DFT results

| crystal | case | functional | remark | log10 of the equilibrium fractional coverage by the intact molecule, ignoring reactions (250 °C) |
|---|---|---|---|---|
| bare Cu(111) | tricarbonyl(trimethylenemethane)ruthenium adsorbed on a full inhibitor layer of trichloro(propyl)silane (bound by Si(nPr)Cl3 → SiC3H7Cl2* + Cl*; 2.0 per nm²), less one molecule per cell,, 1.48 nm² cell, gas at 10 Pa | transition-state theory on rev-vdW-DF2//r2SCAN+rVV10 | not checked against measurements; with estimated vibrations | -7.6 |
| bare (110) face of molybdenum | benzenethiol adsorbed, 1.12 nm² cell, gas at 10 Pa | transition-state theory on optB88-vdW//r2SCAN+rVV10 | not checked against measurements | 0.0 |
| bare (0001) face of ruthenium | tricarbonyl(trimethylenemethane)ruthenium adsorbed on a full inhibitor layer of pentanenitrile (bound by BuCN → C5H8N* + ½ H2; 2.5 per nm²), less one molecule per cell,, 1.57 nm² cell, gas at 10 Pa | transition-state theory on rev-vdW-DF2//r2SCAN+rVV10 | not checked against measurements; with estimated vibrations | 0.0 |
| methylated a-SiO₂ representing SiOCH, with surface densities of 2.8 nm⁻² for Si-CH₃ and 1.4 nm⁻² for OH | tricarbonyl(2,3-dimethylbutadiene)ruthenium adsorbed on a full inhibitor layer of acetic acid (bound by AcOH + OH* → C2H3O2* + H2O; 0.7 per nm²), 1.45 nm² cell, gas at 10 Pa | transition-state theory on rev-vdW-DF2//r2SCAN+rVV10 | not checked against measurements; one patch of a glass that a learned potential made; the slab may have a lower form; with estimated vibrations | -10.4 |